When IrRhTiGe (I4̄m2) is calculated with r²SCAN, the electrons per atom (filled shells, Ge 4s) is 1.4, the band centre from the Fermi level (filled shells, Ge 4s) is -10.38 eV, the electrons per atom (filled shells, Ge 4p) is 3.0 and the band centre from the Fermi level (filled shells, Ge 4p) is -5.00 eV.

When Ga₃Rh₂La (Cmcm) is calculated with r²SCAN, the permittivity at 633 nm (ε1) is -4.2 and the permittivity at 633 nm (ε2) is 15.

When Cs3Pb2Br4Cl3 (Imm2) is calculated with r²SCAN+rVV10, the volume is 39.8 Å³ per atom.

We ran r²SCAN on AuLaOSe (Cmme) and found that its shear modulus is 33.1 GPa, its Young's modulus is 86.9 GPa, its Poisson ratio is 0.31, its density is 8.61 g/cm³, its hydrostatic bulk modulus is 77.3 GPa and its universal anisotropy index is 0.85.

We ran HSE on K6BrCl5 (C2/m) and found that its calculated least direct gap is 6.28 eV, its calculated band gap with spin-orbit coupling is 6.16 eV and its calculated least direct gap with spin-orbit coupling is 6.16 eV.

We ran r²SCAN on PdNiB (P2₁/m) and found that its permittivity at 633 nm (ε1) is -1.5 and its permittivity at 633 nm (ε2) is 20.

We ran r²SCAN on AuPt₃Pd₁₂ (P4/mmm) and found that its formation energy is -0.03 eV per atom.

We ran r²SCAN on WSnCu₆S₈ (P4̄m2) and found that its mean Bader basin volume (Cu) is 13.4 Å³, its mean Bader basin volume (Sn) is 18.1 Å³, its mean Bader basin volume (W) is 15.8 Å³ and its mean Bader basin volume (S) is 23.2 Å³.

We ran HSE on Zn₂Ba₂P₂O (C2/m) and found that its calculated least direct gap is 1.71 eV and its calculated band gap with spin-orbit coupling is 1.61 eV.

We ran r²SCAN on InNi₂Hf₂Sb (Pm) and found that its mean Bader basin volume (Hf) is 15.2 Å³, its mean Bader basin volume (Ni) is 17.0 Å³, its mean Bader basin volume (In) is 22.3 Å³ and its mean Bader basin volume (Sb) is 25.5 Å³.

When MnLaAs₂ (P4/nmm) is calculated with r²SCAN, the mean Bader basin volume (La) is 21.9 Å³, the mean Bader basin volume (Mn) is 13.9 Å³ and the mean Bader basin volume (As) is 26.2 Å³.

We ran r²SCAN+U on NpAmO3 (Pnma) and found that its magnetisation is 1.48 T.